monoclinic HfO2 (P21/c), S on O's site next to Ta on Hf's site, charge 0, spin 1/2, on the O site with 3 Hf at a mean 2.08 Å, about C1 symmetry, nucleus: Ta with 6 O at 2.08 to 2.21 Å and 1 S at 2.32 Å, part of the defect and with the most spin
functional: HSE06
remark: transition-metal guests' couplings missed their lab check; much of the isotropic part may be the PAW potential's error; the PAW potential made test molecules' isotropic parts too large; the orbital term is left out, and may be large; the isotropic part lacks core polarization; in a test radical the isotropic part was over 25% off the all-electron value
isotropic part a_iso of the ¹⁸¹Ta hyperfine tensor: -402 MHz